DFT results

GGA-PBEsol gives MgO in the B1 (NaCl) phase ((111) film at 0% biaxial strain, space group Fm-3m, pseudocubic axes a ≤ b ≤ c, single domain at 0 K and fixed strain) (remark: not checked against measurements; r2SCAN+rVV10 misses the rise in permittivity seen in real (Be,Mg)O films) a mean static permittivity of 10.1, a static permittivity normal to the film of 10.1, a static permittivity along a of 10.1, a static permittivity along b of 10.1 and a static permittivity along c of 10.1.
r²SCAN predicts that tetragonal P42/nmc HfO₂ with Y substituting 6.25% of the cation sites and charge-compensating vacancies on 1.56% of the O sites (clamped to the polar phase's (001) plane at +2% biaxial strain, in its own lowest orientation, one quasi-random Hf30Y2O63 cell) (remark: the same calculation in r2SCAN+rVV10 missed its lab check; the tetragonal cell is distorted, and is tetragonal only on average) has a mean static permittivity (at fixed strain) of 26.4, a static permittivity normal to the film (at fixed strain, with its fourfold axis in the film's plane) of 27.3, a lowest principal static permittivity (at fixed strain) of 17.1, a middle principal static permittivity (at fixed strain) of 27.0 and a highest principal static permittivity (at fixed strain) of 35.2.
LDA gives Ruddlesden-Popper Sr2TiO4 with 2 Pb for Sr in 4 formula units (lowest arrangement found, stress-free, space group P-1, the ideal Ruddlesden-Popper cell's axes a ≤ b, single domain at 0 K and fixed strain) (remark: the same calculation in r2SCAN+rVV10 missed its lab check) a mean static permittivity of 50.1, a static permittivity along a of 76.6, a static permittivity along b of 49.3 and a static permittivity along c of 24.4.
r²SCAN predicts that (Lu, Ta) co-doped monoclinic Hf₀.₅Zr₀.₅O₂ (P21/c) with 6.25% Lu and 6.25% Ta on the cation sites (stress-free, one quasi-random Hf14Zr14Lu2Ta2O64 cell) has a mean static permittivity (at fixed strain) of 19.2, a lowest principal static permittivity (at fixed strain) of 15.7, a middle principal static permittivity (at fixed strain) of 20.1 and a highest principal static permittivity (at fixed strain) of 21.8.
GGA-PBEsol predicts that tetragonal P42/nmc ZrO₂ with Ba substituting 3.12% of the cation sites and charge-compensating vacancies on 1.56% of the O sites (stress-free, one quasi-random Zr31BaO63 cell) (remark: the same calculation in r2SCAN+rVV10 missed its lab check; the cell is held, and may deform if free; linear only in small fields; functionals disagree widely) has a mean static permittivity (at fixed strain) of 138.9, a lowest principal static permittivity (at fixed strain) of 23.2, a middle principal static permittivity (at fixed strain) of 118.9 and a highest principal static permittivity (at fixed strain) of 274.5.
r²SCAN gives tetragonal P42/nmc HfO₂ with Nd substituting 18.8% of the cation sites and charge-compensating vacancies on 4.69% of the O sites (stress-free, one quasi-random Hf26Nd6O61 cell) (remark: the same calculation in r2SCAN+rVV10 missed its lab check; the tetragonal cell is distorted, and is tetragonal only on average; nearer to cubic than to tetragonal) a mean static permittivity (at fixed strain) of 28.4, a lowest principal static permittivity (at fixed strain) of 25.3, a middle principal static permittivity (at fixed strain) of 27.2 and a highest principal static permittivity (at fixed strain) of 32.7.
HSE gives Pca2₁ HfO₂ with 50% Zr on the cation sites (stress-free, one quasi-random Hf16Zr16O64 cell) a mean static permittivity (at fixed strain) of 22.7, a static permittivity along the long axis a (at fixed strain) of 19.7, a static permittivity along b (at fixed strain) of 24.6 and a static permittivity along the polar axis c (at fixed strain) of 23.7.
r2SCAN+rVV10 gives t-ZrO₂ (P42/nmc) (clamped to the polar phase's (001) plane at +2% biaxial strain, in its own lowest orientation) (remark: this method missed its lab check; the tetragonal cell is distorted, and is tetragonal only on average) a mean static permittivity (at fixed strain) of 18.6, a static permittivity normal to the film (at fixed strain, with its fourfold axis in the film's plane) of 20.3, a lowest principal static permittivity (at fixed strain) of 14.6, a middle principal static permittivity (at fixed strain) of 20.1 and a highest principal static permittivity (at fixed strain) of 21.0.
GGA-PBEsol gives Pca2₁ ZrO₂ with 6.25% Sc on cation sites, compensated by vacancies on 1.56% of O sites (stress-free, one quasi-random Zr30Sc2O63 cell) a mean static permittivity (at fixed strain) of 26.2, a static permittivity along the long axis a (at fixed strain) of 22.3, a static permittivity along b (at fixed strain) of 28.0 and a static permittivity along the polar axis c (at fixed strain) of 28.2.
GGA-PBEsol gives polar o-ZrO₂ co-doped with cation-site Nb (12.5%) and anion-site N (6.25%) (stress-free, one quasi-random Zr28Nb4O60N4 cell) a mean static permittivity (at fixed strain) of 28.8, a static permittivity along the long axis a (at fixed strain) of 24.4, a static permittivity along b (at fixed strain) of 31.2 and a static permittivity along the polar axis c (at fixed strain) of 30.9.
LDA predicts that rutile TiO₂ codoped with 2 La_Ti and 2 Cl_O per 8 f.u. (lowest arrangement found, stress-free, space group P1, the ideal rutile cell's axes a ≤ b, single domain at 0 K and fixed strain) (remark: the same calculation in r2SCAN+rVV10 missed its lab check; the rutile cell is probably only metastable; the rutile cell is partly reconstructed; undoped rutile TiO2 comes out much too soft) has a mean static permittivity of 25.6, a static permittivity along a of 27.1, a static permittivity along b of 26.9 and a static permittivity along c of 22.9.
r²SCAN gives the P21/c monoclinic phase of Hf₀.₅Zr₀.₅O₂ with Ce dopants occupying 6.25% of cation sites (clamped to the polar phase's (111) plane at +1% biaxial strain, in its own lowest orientation, one quasi-random Hf15Zr15Ce2O64 cell) (remark: not checked against measurements) a mean static permittivity (at fixed strain) of 21.3, a static permittivity normal to the film (at fixed strain, with its long axis at about 55° to the film's normal, its twofold axis at about 55° to the film's normal and the normal within its obtuse angle) of 22.6, a mean optical permittivity of 5.01, a lowest principal static permittivity (at fixed strain) of 18.6, a middle principal static permittivity (at fixed strain) of 22.0 and a highest principal static permittivity (at fixed strain) of 23.2.
r2SCAN+rVV10 with PBEsol's Born charges and ε∞ gives a (110) SrTiO₃/LaAlO₃ perovskite SL (3 and 1 cation planes in turn, stress-free, space group Pmma, pseudocubic axes a ≤ b, single domain at 0 K and fixed strain) (remark: this method missed its lab check; omits the quantum motion that keeps real SrTiO3 non-polar) a mean static permittivity of 105, a static permittivity normal to the layers of 91.2, a static permittivity along a of 81.3, a static permittivity along b of 81.3 and a static permittivity along c of 153.
r2SCAN+rVV10 predicts that Er-doped monoclinic HfO₂ (P21/c) with Er on 6.25% of cation sites and charge-compensating vacancies on 1.56% of O sites (clamped to the polar phase's (111) plane at -2% biaxial strain, in its own lowest orientation, one quasi-random Hf30Er2O63 cell) (remark: not checked against measurements; the monoclinic phase is strongly distorted) has a mean static permittivity (at fixed strain) of 21.0, a static permittivity normal to the film (at fixed strain, with its long axis at about 55° to the film's normal, its twofold axis at about 55° to the film's normal and the normal within its acute angle) of 21.3, a mean optical permittivity of 4.54, a lowest principal static permittivity (at fixed strain) of 16.2, a middle principal static permittivity (at fixed strain) of 20.4 and a highest principal static permittivity (at fixed strain) of 26.2.
LDA predicts that tetragonal P42/nmc ZrO₂ with Sm substituting 18.8% of the cation sites and charge-compensating vacancies on 4.69% of the O sites (stress-free, one quasi-random Zr26Sm6O61 cell) (remark: the same calculation in r2SCAN+rVV10 missed its lab check; the cell is held, and may deform if free; nearer to cubic than to tetragonal) has a mean static permittivity (at fixed strain) of 32.7, a lowest principal static permittivity (at fixed strain) of 29.6, a middle principal static permittivity (at fixed strain) of 33.1 and a highest principal static permittivity (at fixed strain) of 35.4.
HSE gives HfO₂:Sn (polar orthorhombic, Pca2_1) with Sn on 3.12% of cation sites and 3.12% of O sites vacant, the vacancies uncompensated (stress-free, one quasi-random Hf31SnO62 cell) (remark: not checked against measurements) a mean static permittivity (at fixed strain) of 21.5, a mean optical permittivity of 4.67, a static permittivity along the long axis a (at fixed strain) of 19.3, a static permittivity along b (at fixed strain) of 22.4 and a static permittivity along the polar axis c (at fixed strain) of 22.9.